| Formula | Case | Functional | Remark | Result |
|---|---|---|---|---|
| RhH(CO)4* → Rh(CO)4* + H* on Rh(111) precovered with 6.0 NH/nm² | 1.01 nm² cell | optB88-vdW//rev-vdW-DF2 | the same calculation in rev-vdW-DF2 missed its lab check on clean surfaces' barriers; a bond is so stretched that an adsorbate may be little more than its pieces; the layer rearranges into a higher form than its reference, and a lower one may exist; an adsorbed state may be short-lived; it may split as it lands; the top lies below the separated reactants or products | activation barrier relative to the adsorbed reactant -0.06 eV |
| elementary step N2O* ⟶ NO* + N* on a Ru(0001) surface precovered with 2,3-dimethylbutadiene at 1.3 nm⁻² | 1.59 nm² cell, dmbd: 2,3-dimethylbutadiene | rev-vdW-DF2 | this method missed its lab check on clean surfaces' barriers | activation barrier relative to the adsorbed reactant 0.01 eV; Ea,rev (from separately adsorbed products) 2.23 eV; transition-state energy referenced to the vapour-phase reactant -1.36 eV |
| MoOCl3* → MoOCl2* + Cl* on Mo(110) precovered with 10.7 CO/nm² | 1.12 nm² cell | optB88-vdW//rev-vdW-DF2 | the same calculation in rev-vdW-DF2 missed its lab check on clean surfaces' barriers; an adsorbed state may be short-lived; it may split as it lands; the saddle has no imaginary mode on a rigid slab; the top lies below the separated reactants or products | activation barrier relative to the adsorbed reactant -0.07 eV |
| the reaction H2O2* → OOH* + H* on Pt(111) | - | r²SCAN+rVV10//rev-vdW-DF2 | the same calculation in rev-vdW-DF2 missed its lab check | activation barrier relative to the adsorbed reactant 0.53 eV; transition-state energy referenced to the vapour-phase reactant -0.13 eV |
| the reaction Ru(acac)3* → Ru(CH3C(O)CC(CH3)O)(acac)2* + H* on Al-terminated RuAl(100) precovered with 1.9 CH3CH(CH2)CH3 per nm² | 1.61 nm² cell, acac: acetylacetonate | r²SCAN+rVV10//rev-vdW-DF2 | the same calculation in rev-vdW-DF2 missed its lab check on clean surfaces' barriers | activation barrier relative to the adsorbed reactant 2.36 eV; transition-state energy relative to that on the clean surface, both referenced to the gas phase -0.15 eV |
| reaction Ir(acac)(CO)2* → Ir(acac)(CO)* + CO* on Ir(211) precovered with 1.6 acac per nm² | 1.82 nm² cell, acac: acetylacetonate | RPBE//rev-vdW-DF2 | the layer rearranges into a higher form than its reference, and a lower one may exist; the layer has a lower arrangement that the search missed; the search may have missed a lower arrangement of the layer; the top lies below the separated reactants or products | activation barrier relative to the adsorbed reactant -0.07 eV |
| cleavage of surface-bound AlF into adsorbed Al and F atoms on the Al-terminated (100) facet of NiAl | - | rev-vdW-DF2 | this method missed its lab check | activation barrier relative to the adsorbed reactant 0.57 eV; transition-state energy referenced to the vapour-phase reactant -1.87 eV |
| SiCl2F2* dissociation to SiClF2* + Cl* on the CoSi2(110) surface exposing both Co and Si | - | rev-vdW-DF2 | this method missed its lab check | activation barrier relative to the adsorbed reactant 0.55 eV; transition-state energy referenced to the vapour-phase reactant 0.21 eV |